Calculated properties

With r2SCAN, we obtain for rhombohedral Sr3Ni3Ga4 (#160) an E_form of -0.5 eV per atom.
With r2SCAN+U, we obtain for monoclinic Na2NiRhO4 (#10) an E_form of -1.4 eV per atom.
With r2SCAN+rVV10, we obtain for triclinic MgGa2TeSe3 (#1) an E_form of -0.8 eV per atom.
With r2SCAN, we obtain for tetragonal Ca2IrZnN (#123) an E_form of -0.6 eV per atom.